DFT results

compound & space group & system & theory & remark & result & measured \\
\hline
omega-phase titanium & - & (112̄0) facet, 6.8 Å thick layer & PW91 & - & E_surf 2.20 J/m2 & Ti (P63/mmc): mean surface energy 1.7 J/m² \\
stannous oxide & - & neutral tin vacancy in a sheet, calculated in a cell of 36 atoms & HSE06+D3(BJ) & - & computed maximum bandgap in the neighbourhood of the Fermi energy 3.635 eV; computed energy gap between occupied and unoccupied states 0.000 eV & - \\
orthorhombic chromium orthovanadate & - & (110) facet, 13.9 Å thick layer & GGA-PBE & - & largest local spin magnetic moment μ_spin 2.160 μ_B & - \\
cobalt gallate & I4₁/amd & cobalt-site antimony, substituted fraction x = 1/4 & GGA-PBE & doubtful: the moment doesn't fit the electron count, so bands are partly filled on this k-mesh & total spin moment ms of the cell 2.248 μ_B; largest local spin magnetic moment μ_spin 2.493 μ_B & - \\